According to OFR2, In2SnF6 (C2/m) has a cell volume per atom of 17.9 Å³ per atom.
According to r²SCAN, IrPtAg2Al4 (P4mm, No. 99) has a cell volume per atom of 15.1 Å³ per atom.
At the HSE06 level, Cu2ZnSiS2Se2 (Fmm2, No. 42) shows a cell volume per atom of 19.8 Å³ per atom.
According to GGA-PBEsol, Cu2In2Te3S (C2, No. 5) (+1.6% uniaxial strain along [001]) has a cell volume per atom of 27.2 Å³ per atom.
At the MACE-MPA-0+D3(BJ) (machine-learned potential) level, carbon ditelluride (P42/mnm, No. 136) (at 8 GPa) shows a cell volume per atom of 20.3 Å³ per atom.
According to GGA-PBEsol, Pu4As3P (Pm-3m) has a cell volume per atom of 23.4 Å³ per atom.
According to r²SCAN+D3(BJ), HfPtVS6 (P312, No. 149) has a cell volume per atom of 19.9 Å³ per atom.
According to GAM, Ir2Pt5Ge3Si5 (R3m, No. 160) has a cell volume per atom of 16.9 Å³ per atom.
At the GGA-PBEsol level, Zr3Co2Ga3 (P-62m) shows a cell volume per atom of 16.3 Å³ per atom.
According to r²SCAN, Y4SeS4 (C2/m) has a cell volume per atom of 24.4 Å³ per atom.
At the GGA-PBEsol level, LiMnIrO6 (P312, No. 149) (remark: doubtful) shows a cell volume per atom of 10.5 Å³ per atom.
At the GGA-PBEsol level, TaMo6 (I4/mmm, No. 139) shows a cell volume per atom of 15.6 Å³ per atom.